karrooite (MgTi2O5) [Cmcm], (100) surface
functional: DFT (r2SCAN)
surface energy γ: 1.0 J/m²

CsCl-type RuSi [Pm-3m], (100) surface
functional: DFT (r2SCAN)
surface energy γ: 1.9 J/m²

In2RhPr(1 3 0) slab [Cmcm]
functional: DFT (r2SCAN)
work function φ: 3.8 eV

BaCaSn [Pnma]
functional: evGW0
calculated band gap: 0.8 eV

double perovskite MnCoY2O6
functional: DFT (r2SCAN)
cell volume per atom: 11 Å3/atom

Pd3NbTa2 [Pmma]
functional: DFT (r2SCAN)
B_0: 217 GPa

MoMn16Si15O48 [P1]
functional: r2SCAN+U
magnetic moment: 0.1 Bohr magnetons per atom

tetragonal SiS2 [I-42d]
functional: evGW0 from r2SCAN
minimum vertical QP gap in eigenvalue-only self-consistent GW with fixed W (evGW0): 4.96 eV